Calculated properties

## CH3CH* dissociation to CH3C* + H* at the (10-11) surface of ruthenium
harmonic transition-state theory on rev-vdW-DF2 results
remark: this method missed its lab check on barriers
log10 of the forward rate constant in s⁻¹ (200 °C): 13.0
log10 of the forward rate constant in s⁻¹ (300 °C): 13.1
log10 of the forward rate constant in s⁻¹ (400 °C): 13.1
log10 of the backward rate constant in s⁻¹ (300 °C, per site at unit coverages): 4.0

## elementary step *BO → *B + *O on Ir(111)
harmonic transition-state theory on rev-vdW-DF2 results
remark: this method missed its lab check on barriers
log10 of the forward rate constant in s⁻¹ (200 °C): -11.8
log10 of the forward rate constant in s⁻¹ (300 °C): -7.7
log10 of the forward rate constant in s⁻¹ (400 °C): -4.9
log10 of the backward rate constant in s⁻¹ (300 °C, per site at unit coverages): 3.1

## reaction PhEt* → cyclo[C(CHCH3)CHCHCHCHCH]* + H* on Mo(321), PhEt: ethylbenzene
harmonic transition-state theory on rev-vdW-DF2 results
remark: this method missed its lab check on barriers
log10 of the forward rate constant in s⁻¹ (200 °C): 11.9
log10 of the forward rate constant in s⁻¹ (300 °C): 12.1
log10 of the forward rate constant in s⁻¹ (400 °C): 12.3
log10 of the backward rate constant in s⁻¹ (300 °C, per site at unit coverages): 3.0
log10 of the reaction probability per collision from the gas (300 °C): 0.0

## SiCl3CH3(a) → SiCl2CH3(a) + Cl(a) step on the C49-TiSi2(021) slab terminated by Si (bulk cell with a < c < b)
harmonic transition-state theory on r²SCAN+rVV10//rev-vdW-DF2 results
remark: the same calculation in rev-vdW-DF2 missed its lab check on barriers
log10 of the forward rate constant in s⁻¹ (200 °C): 3.3
log10 of the forward rate constant in s⁻¹ (300 °C): 4.8
log10 of the forward rate constant in s⁻¹ (400 °C): 5.8
log10 of the backward rate constant in s⁻¹ (300 °C, per site at unit coverages): -5.0
log10 of the reaction probability per collision from the gas (300 °C): -8.3

## reaction C6H6* → CHCHCHCHCHCH* on Al-terminated γ-TiAl(110)
harmonic transition-state theory on optB88-vdW//rev-vdW-DF2 results
remark: the same calculation in rev-vdW-DF2 missed its lab check on barriers
log10 of the forward rate constant in s⁻¹ (200 °C): -3.6
log10 of the forward rate constant in s⁻¹ (300 °C): -1.2
log10 of the forward rate constant in s⁻¹ (400 °C): 0.6
log10 of the backward rate constant in s⁻¹ (300 °C): 3.8
log10 of the reaction probability per collision from the gas (300 °C): -11.7

## NHN* dissociation to N2* + H* at the (111) surface of rhodium
harmonic transition-state theory on RPBE//rev-vdW-DF2 results
remark: the saddle is mainly another motion than the bond's breaking
log10 of the forward rate constant in s⁻¹ (200 °C): 8.9
log10 of the forward rate constant in s⁻¹ (300 °C): 9.8
log10 of the forward rate constant in s⁻¹ (400 °C): 10.4
log10 of the backward rate constant in s⁻¹ (300 °C, per site at unit coverages): -3.1

## surface reaction C2H5(a) → CH3(a) + CH2(a) on NiSi(010) terminated by both Ni and Si atoms (cell with b < a < c)
harmonic transition-state theory on RPBE//rev-vdW-DF2 results
log10 of the forward rate constant in s⁻¹ (200 °C): -10.5
log10 of the forward rate constant in s⁻¹ (300 °C): -6.5
log10 of the forward rate constant in s⁻¹ (400 °C): -3.6
log10 of the backward rate constant in s⁻¹ (300 °C, per site at unit coverages): -9.2

## AlH(CH3)F* → AlH(CH3)* + F* on the Al-terminated RuAl(100) surface
harmonic transition-state theory on rev-vdW-DF2 results
remark: this method missed its lab check on barriers
log10 of the forward rate constant in s⁻¹ (200 °C): 2.3
log10 of the forward rate constant in s⁻¹ (300 °C): 4.2
log10 of the forward rate constant in s⁻¹ (400 °C): 5.6
log10 of the backward rate constant in s⁻¹ (300 °C, per site at unit coverages): 10.1
log10 of the reaction probability per collision from the gas (300 °C): 0.0

## the reaction TiH(NH2)Cl* → TiHCl* + NH2* on N/Ti-terminated TiN(100)
harmonic transition-state theory on optB88-vdW//rev-vdW-DF2 results
remark: the same calculation in rev-vdW-DF2 missed its lab check on barriers
log10 of the forward rate constant in s⁻¹ (200 °C): -3.6
log10 of the forward rate constant in s⁻¹ (300 °C): -0.7
log10 of the forward rate constant in s⁻¹ (400 °C): 1.3
log10 of the backward rate constant in s⁻¹ (300 °C, per site at unit coverages): 10.7

## reaction Ni(CH2CHCH2)(Cp)* + H* → Ni(Cp)* + CH3CHCH2* on Al/Ni-terminated NiAl(110)
harmonic transition-state theory on optB88-vdW//rev-vdW-DF2 results
remark: the same calculation in rev-vdW-DF2 missed its lab check on barriers; the path may rise further; only an estimate, as no saddle converged
log10 of the forward rate constant in s⁻¹ (200 °C, per site at unit coverages): 3.5
log10 of the forward rate constant in s⁻¹ (300 °C, per site at unit coverages): 4.9
log10 of the forward rate constant in s⁻¹ (400 °C, per site at unit coverages): 5.9
log10 of the backward rate constant in s⁻¹ (300 °C, per site at unit coverages): -6.9

## reaction cyclo[CH2CH2CH2CHCHCH]* → chd* + H* on Si-terminated tetragonal WSi2(112), chd: 1,3-cyclohexadiene
harmonic transition-state theory on optB88-vdW//rev-vdW-DF2 results
remark: the same calculation in rev-vdW-DF2 missed its lab check on barriers; the barrier may be too low, as DFT didn't follow the whole path
log10 of the forward rate constant in s⁻¹ (200 °C): 5.4
log10 of the forward rate constant in s⁻¹ (300 °C): 6.6
log10 of the forward rate constant in s⁻¹ (400 °C): 7.5
log10 of the backward rate constant in s⁻¹ (300 °C, per site at unit coverages): 2.8

## the reaction Al(CH3CH(CH2)CH3)2* + RhCl3* → Al(CH3CH(CH2)CH3)2Cl* + RhCl2* on Al/Rh-terminated RhAl(110)
harmonic transition-state theory on rev-vdW-DF2 results
remark: this method missed its lab check on barriers
log10 of the forward rate constant in s⁻¹ (200 °C, per site at unit coverages): 5.3
log10 of the forward rate constant in s⁻¹ (300 °C, per site at unit coverages): 6.6
log10 of the forward rate constant in s⁻¹ (400 °C, per site at unit coverages): 7.6

## the reaction AlH(CH3)2Cl* + TaCl4* → Al(CH3)2Cl* + TaHCl4* on Al-terminated Al3Ta(110)
harmonic transition-state theory on RPBE//rev-vdW-DF2 results
remark: the program warned about an electronic state; the barrier may be too low, as DFT didn't follow the whole path; a much lower path may exist
log10 of the forward rate constant in s⁻¹ (200 °C, per site at unit coverages): -8.1
log10 of the forward rate constant in s⁻¹ (300 °C, per site at unit coverages): -4.6
log10 of the forward rate constant in s⁻¹ (400 °C, per site at unit coverages): -2.2